Simulation summary

We ran rev-vdW-DF2 on a sheet of WMoTe4 (Pmma) (1 layer) and found that its conduction band minimum below the vacuum level is 3.89 eV. We ran rev-vdW-DF2 on a nanosheet of rhombohedral cadmium tin sulfide CdSnS2 (R3m) (3-layer) (remark: doubtful) and found that its conduction band minimum below the vacuum level is 6.06 eV. As measured, GaN (P63mc) has an electron affinity of 4.06 eV (approximate). When a (110)-oriented surface of zinc blende GaN (F-43m) (11.3 Å thick) is calculated with LDA, the conduction band minimum below the vacuum level is 4.53 eV. When a (11-20)-oriented surface of trigonal yttrium aluminum nitride YAlN2 (P3m1) (6.9 Å thick) is calculated with PBEsol, the conduction band minimum below the vacuum level is 1.96 eV. We ran vdW-DF2 on a (001)-oriented surface of orthorhombic Bi2Se3 (11.4 Å thick) and found that its conduction band minimum below the vacuum level is 4.40 eV. We ran PBE on the (110) surface of SrCa2F6 (Immm) (9.8 Å film) and found that its conduction band minimum below the vacuum level is 1.41 eV. We ran PBEsol on a (100)-oriented surface of orthorhombic ordered In0.5Ga0.5S (Pmn21) (7.5 Å thick) and found that its conduction band minimum below the vacuum level is 4.51 eV. When a (11-20)-oriented surface of rhombohedral ordered In0.5Al0.5P0.5As0.5 (R3m) (16.3 Å thick) is calculated with r2SCAN+rVV10, the conduction band minimum below the vacuum level is 4.08 eV.